crystal	space group	system	theory	remark	result
HfZrNbN2	R3m	-	SG4	-	density of states within about 0.4 eV of the Fermi energy 0.367 states/eV per atom
rutile RuO2	-	(110) slab, 12.6 Å film	r²SCAN	-	mean nearest-neighbor separation 1.919 Å; film thickness measured between the outermost atomic centers 11.93 Å; min. internuclear distance 1.861 Å
RbCuO2	Cmcm	(100) surface, 7.3 Å film	HISS	-	valence band maximum below the vacuum level 5.55 eV
Si2C	I4_1/amd	-	r²SCAN	-	density of states within about 0.2 eV of the Fermi energy 0.143 states/eV per atom
BaCuBi	P-6m2	Ag(Cu) center, 1 in 8	PET-MAD-S 1.6 (machine-learned potential)	-	substitutional energy -0.22 eV
Ta2Te2Se	C2/m	-	rVV10	-	density of states within about 0.2 eV of the Fermi energy 0.431 states/eV per atom
Ag3AuSe2	R32	(10-10) surface, 8.4 Å film	PET-OMAD-S (machine-learned potential)	-	surface energy σ 0.16 J m-2
In8GaSn6	R-3	(0001) surface, 12.7 Å film	r²SCAN	-	density of states within about 0.2 eV of the Fermi energy 0.457 states/eV per atom
Zr2RhAu6	C2/m	(001) surface, 12.5 Å film	HSE06	-	work function φ 4.65 eV
zero-dimensional perovskite Cs4PbBr6	R-3c	Ga(Pb) center, 1 in 4	r²SCAN	-	substitutional energy 1.64 eV
D022 VNi3	-	-	PBEsol	doubtful: it relaxed to a cell whose proportions differ from the given one's by over 8%	theoretical bandgap 0.00 eV
Mg2Au3Cu	Cmmm	(010) slab, 13.4 Å film	WC	doubtful: it includes the strain energy of another functional's geometry	surface energy σ 1.25 J m-2